Cd2SSe, sheet, on the lattice of Sn2SSe by WC => lowest optical phonon frequency at Γ (imaginary shown as negative) -107.9 1/cm
TaTlO4 (space group Cmc21, #36), +0.8% (001) biaxial strain by DFT (PBE) => atomic volume 14.5 A^3/atom
AlGa2As3 (space group Imm2, #44), +1.6% biaxial strain in (001), no Poisson relaxation by HSEsol => computed minimum direct band gap 1.349 eV
CoIrSi2 (space group P4/mmm, #123) by DFT (PBEsol) => atomic volume 11.8 A^3/atom